Calculated properties

CoMoTa$_{2}$ (space group Fm$\bar{3}$m, #225) was studied in EAM (force field) (remark: without LO-TO splitting), where its highest Γ-point phonon frequency equals 197 cm⁻¹.